DFT results

Within r2SCAN meta-GGA, SrLuPd2 in Fm-3m is found to have a formation energy of -0.6 eV/atom. Within r2SCAN meta-GGA, melilite-type Ca₂ZnGe₂O₇ is found to have a formation energy of -2.4 eV/atom.